## cesium tetrafluoroantimonate(III) (CsSbF4) (Pmmn, #59)
HSE results
calculated energy band gap: 5.47 eV

## LiSn (P4/mmm)
phonons alone in PBEsol, at 300 K results
electron mean free path at 300 K: 11.6 nm

## GaInMg5 (P4/mmm, #123)
r²SCAN results
width of the hyperbolic energy window: 0.00 eV
metric chroma (C*): 4
L*: 89
color coordinate a*: -1
b* (yellowness/blueness): -4
plasma energy (minimum over polarisation directions): 4.80 eV

## Lu2PI2 (P-3m1)
GGA-PBEsol results
resistivity of a square wire of width 8 nm at 300 K: 35.0 μΩ cm

## lithium tetrahydroberyllate (Li2BeH4) (Pmn21, #31)
r²SCAN results
hydrostatic piezoelectric coefficient dh: 4.2 pC/N
lowest eigenvalue of the piezoelectric strain tensor d_3jk (field along polar axis 3): -11.4 pC/N
highest piezoelectric charge constant in shear: 27.4 pC/N
highest piezoelectric coupling k² for thickness-shear vibration: 17.7 %

## O6Pr2RhSc (Pmc21, #26)
r²SCAN results
remark: without LO-TO splitting
highest optical phonon frequency at Γ: 687 cm⁻¹

## GeO4Ti (I-4m2, #119)
r²SCAN results
remark: without LO-TO splitting
highest optical phonon frequency at Γ: 762 cm⁻¹

## LiFe2Co2P12 (C2/m)
a learned potential, quasi-harmonic to first order, on a structure that the potential relaxed and DFT didn't results
αL (directional avg., 300 K, ML potential): 8.0 ppm/K
average linear CTE (300–1000 K, MLIP): 9.1 ppm/K
Grüneisen γ (300 K, ML potential): 1.43
constant-volume temperature derivative of pressure at 300 K from a machine-learned force field: 3.59 MPa/K

## CIr3Y (Pm-3m, #221), wavelength: 633, thickness: 10
GGA-PBEsol results
metric chroma (C*): 6
integrated solar absorptance A_sol of an optically flat surface: 49 %
VLT of a 10 nm film: 15 %
width of the hyperbolic energy window: 0.00 eV

## Cu2Se2Tl (I4/mmm, #139)
GGA-PBEsol results
λ⟨ω²⟩: 52 meV²
ωln: 9.3 meV

## LiAt (Fm-3m)
HSE results
calculated energy band gap: 3.67 eV

## I3Li (P-62c, #190)
r2SCAN+D4 results
plasma energy (minimum over polarisation directions): 0.19 eV
localized surface plasmon resonance quality factor −ε1/ε2 at 633 nm: 7.15
power reflection coefficient at 633 nm: 38 %
integrated solar absorptance A_sol of an optically flat surface: 62 %